Computed values

DFT (PBE) run on Li4TiO4 (Cmcm), -0.5% uniaxial strain along [001] finished: V/N = 10.1 Å³/atom